DFT results

crystal	case	functional	remark	result
amorphous HfO2 (6.7 OH·nm⁻²) following chemisorption of Mo(cht)(CO)3 as Mo(cht)(CO)2* + CO	reaction Mo(cht)(CO)2* + H2 → Mo(cht)(CO)(H2)* + CO (with further changes of bonds), in-plane cell area 1.19 nm²	optB88-vdW//r²SCAN+rVV10	not checked against measurements; one patch of a glass that a learned potential made; other bonds change too; the precursor's own reaction is doubtful; the reference surface relaxed to a lower form; the surface rearranged as it relaxed	ΔEr for non-interacting reactants going to non-interacting products 1.50 eV; energy required to desorb the gaseous product 0.06 eV
bare TiN(100)	reaction [C2H2N3]* + Mo(CO)6 → [C2H2N3]Mo(CO)5* + CO at a full inhibitor layer of 1,2,4-triazole (bound by triazole → C2H2N3* + ½ H2; 5.6 per nm²), less one molecule per cell,, 1.78 nm² cell	r²SCAN+rVV10	not checked against measurements	reaction energy to the adsorbed products, relative to the separated reactants -0.10 eV; ΔEr for non-interacting reactants going to non-interacting products 0.08 eV
Cu(111) (clean surface)	reaction Ru(chd)(CO)3 → Ru(chd)(CO)2* + CO* (Ru(chd)(CO)3 = tricarbonyl(1,3-cyclohexadiene)ruthenium) at a full inhibitor layer of pyridine (bound by pyridine → C5H4N* + ½ H2; 4.7 per nm²), less one molecule per cell,, in-plane cell area 1.48 nm²	r²SCAN+rVV10	not checked against measurements; the inhibitors move aside, over an unknown barrier	reaction energy to the adsorbed products, relative to the separated reactants 0.60 eV
a-SiO2 (4.1 OH/nm²)	reaction C4H7O2* + H2O → nPrCOOH + OH* at a full inhibitor layer of butanoic acid (bound by nPrCOOH + OH* → C4H7O2* + H2O; 3.4 per nm²), in-plane cell area 1.45 nm²	ωB97M-V//r²SCAN+rVV10	r2SCAN+rVV10 missed its lab check on layers' densities and losses; one patch of a glass that a learned potential made; the slab has a lower form	reaction energy to the adsorbed products, relative to the separated reactants -0.73 eV; ΔEr for non-interacting reactants going to non-interacting products 0.47 eV; reaction energy from the separated reactants to the separated products, with the surface annealed 0.25 eV; energy required to desorb the gaseous product 1.19 eV
W(110) (clean surface)	reaction Hf(NMe2)4 → C8H23HfN4* + H* (by C-H scission; Hf(NMe2)4 = tetrakis(dimethylamido)hafnium) at a full inhibitor layer of imidazole (bound by imidazole → C3H3N2* + ½ H2; 6.1 per nm²), less one molecule per cell,, in-plane cell area 1.48 nm²	r²SCAN+rVV10	not checked against measurements; a product has no bond to the surface, and might desorb; the inhibitors move aside, over an unknown barrier	reaction energy to the adsorbed products, relative to the separated reactants -0.29 eV